Computed values

clean (110) surface of rutile-phase GeO2 following HF adsorption to a coverage of 0.9 molecules/nm², 1.07 nm² surface cell; r²SCAN+rVV10 (remark: sensitive to the slab's thickness); vacuum level shift relative to the unmodified surface, referenced to the electrostatic potential deep in the slab -0.10 eV
amorphous In-Ga-Zn oxide (In:Ga:Zn = 2:1:3), In atom (with a share of the trapped electrons; neighbours O at 2.18, 2.20, 2.27 and 2.34 Å; nearest metal Zn at 2.80 Å; 4.44 Å from the defect) at interstitial H (charge -1; as a hydroxyl; nearest metals Zn at 2.3 Å, Zn at 2.3 Å, Zn at 2.5 Å, Zn at 2.6 Å and Zn at 2.8 Å); DFT-r2SCAN (remark: not checked against measurements; a learned potential made the glass; metals trap two of the electrons, and in HSE06 such forms are almost never as stable as charge +1; includes a lasting rearrangement of the glass; without the cell's charged background, about 0.2 eV higher per unit of positive charge; with the core hole its sign may differ); ΔE_B(In 1s, initial state) with respect to the pristine-film In average 0.45 eV; initial-state ΔBE(In 1s) vs. the same atom without the defect -0.08 eV
the reaction SiH3I* → SiH2I* + H* on Sc/Si-terminated ScSi(010) (axes c < a < b); RPBE//rev-vdW-DF2 (remark: not checked against measurements; a pose with a barely broken bond is lower; a bond is so stretched that an adsorbate may be little more than its pieces); reaction energy with each species adsorbed separately -0.60 eV
polar orthorhombic (Pca21) HfO2 with Ba on 6.25% of the cation sites and Ta on 12.5% of the cation sites, stress-free, one quasi-random Hf26Ta4Ba2O64 cell, single domain, axis 1 the long one and 3 along the polarization as counted from fluorite; DFT-r2SCAN (remark: not checked against measurements); stiffness tensor element c44 89 GPa; stiffness tensor element c55 74 GPa; stiffness tensor element c66 107 GPa
reaction Cu(cyclo[CH2CH2CHCHCH2CHCHCH])* → Cu* + cyclo[CH2CH2CHCHCH2CHCHCH]* on Al/Cu-terminated η2-CuAl(001) (axes b < c < a); RPBE//rev-vdW-DF2 (remark: the saddle has no imaginary mode on a rigid slab); forward activation barrier from the adsorbed reactant 0.44 eV
amorphous gallium-zinc oxide (1:1 Ga:Zn), O atom (bonded to 2 Ga and 1 Zn; 2.88 Å from the defect) at an O vacancy holding two H (charge +2; as one H on metal and a hydroxyl; the missing O was bonded to 2 Ga and 1 Zn; nearest metals Ga at 1.8 Å, Zn at 2.2 Å, Ga at 2.9 Å, Zn at 3.1 Å and Ga at 3.2 Å); LAK on r²SCAN geometries (remark: such values missed their lab check; a learned potential made the glass); ¹⁷O quadrupolar coupling constant C_Q 5.61 MHz
ZnO, (Ag_Zn–N_O) defect complex, charge q = +2, electron spin 1, symmetry ≈ Cs; PBEsol on HSE06 geometries; net spin magnetization summed over all Ag sites 0.17 electrons; net spin magnetization summed over all N sites 0.93 electrons; net spin magnetization summed over all O sites 0.66 electrons; net spin magnetization summed over all Zn sites 0.23 electrons
amorphous In-Ga-Zn oxide (In:Ga:Zn = 3:2:1), In atom (bonded to 5 O; to 6 O without the defect; 2.94 Å from the defect) at interstitial H (charge -1; as a hydroxyl; nearest metals Ga at 2.3 Å, In at 2.5 Å, Ga at 2.5 Å, In at 2.6 Å and In at 2.9 Å); LAK on r²SCAN geometries (remark: such values missed their lab check, which had only other elements; a learned potential made the glass; metals trap two of the electrons, and in HSE06 such forms are almost never as stable as charge +1; includes a lasting rearrangement of the glass); quadrupole coupling constant C_Q of ¹¹⁵In -207 MHz
ZrN(100) surface carrying 19.1 adsorbed oxygen atoms per nm², with no adsorbates beforehand, 0.84 nm² surface cell; r²SCAN+rVV10 (remark: a rebuilt layer, which a real surface needn't reach; from a provisional projection; the slab may be too thin); ICOHP_avg,before of retained Zr–N back bonds for surface Zr that ends up bonded to 1 added O -3.19 eV; bond-averaged ICOHP for intact back bonds from surface Zr with 1 added O to neighboring N, after modification -3.52 eV
GeO2/Ge(111) stack, O atom (bonded to 2 Ge at 1.73 to 1.79 Å with an angle of 136°; 3.6 Å from the defect's centre; 0.5 Å into the amorphous GeO2 from the interface) at a Ge dangling bond (backed by three Ge) (charge 0; spin moment 1 μB; 1.0 Å into the Ge from the interface) in a stack; PBEsol ΔSCF on HSE06 geometries (remark: atoms' shifts narrowly missed their lab check; one small model of the interface); initial-state term of ΔE_B(O 1s) relative to the same atom in the defect-free model 0.01 eV; contribution of final-state screening to the oxygen 1s XPS shift compared with the same atom without the defect -0.02 eV
the reaction IrCp(CO)2* → Ir(CO)2* + (Cp)* on Ir(211) precovered with 7.7 CO per nm², 1.82 nm² cell; optB88-vdW//rev-vdW-DF2 (remark: the same calculation in rev-vdW-DF2 missed its lab check on clean surfaces' barriers; an adsorbate's ring lies on the surface, and has nearly left its metal; an adsorbed state may be short-lived; the saddle has no imaginary mode on a rigid slab); forward activation barrier from the adsorbed reactant 0.07 eV
amorphous indium-zinc oxide (1:5 In:Zn), O atom (bonded to 1 In and 2 Zn; to 1 In and 3 Zn without the defect; 1.47 Å from the defect) at interstitial H (charge +1; as a hydroxyl; nearest metals Zn at 2.3 Å, Zn at 2.3 Å, Zn at 2.6 Å, Zn at 2.6 Å and Zn at 2.7 Å); HSE06 on r²SCAN geometries (remark: such values missed their lab check; a learned potential made the glass); ¹⁷O quadrupolar coupling constant C_Q 2.40 MHz
Ni2Al3 [P-3m1], Zr migration by the vacancy mechanism, on Al's site, paired with a vacancy of Al; optB86b-vdW on r²SCAN geometries (remark: not checked against measurements; the host rearranges differently round the pair and the lone vacancy; in the lowest pair an atom of Ni has filled the Al vacancy and left its own site empty); impurity–vacancy binding energy (positive if attractive) 0.93 eV
amorphous-phase In2O3, reaction In-O + H2 → In-H + H-O of one molecule with one In-O bond, one representative bond of length 2.11 Å between the attacked In (bound to 5 O) and the departing O (bound to 4 In, at 99°, 117° and 126° to the bond); rev-vdW-DF2 on r²SCAN+rVV10 geometries (remark: barely checked against measurements; a learned potential made the glass; other bonds change too; probably about 0.2 eV too low, to judge by coupled cluster on molecules; the search is unsure in glasses with a metal; reducing the cations instead may be far more favourable); E_TS (vs. free gas + empty glass) 1.67 eV; transition-state energy above the molecule's lowest state beside the bond 0.30 eV
polar orthorhombic (Pca21) HfO2 with Y on 3.12% of the cation sites and H on 1.56% of the anion sites, stress-free, one quasi-random Hf31YO63H cell; r²SCAN+rVV10 (remark: not checked against measurements); unit-cell dimension a 5.235 Å; lattice parameter b 5.025 Å; unit-cell dimension along the c axis 5.054 Å
tetragonal HfSiO4 [I41/amd], Y_Hf, charge 0, spin 1/2, about C1 symmetry, nucleus: Si with 4 O at 1.61 to 1.66 Å, 2.91 Å from the atom with the most spin; r²SCAN on HSE06 geometries (remark: the defect's images may have set the spin's place); atomic spin population (Voronoi partitioning) -0.004 electrons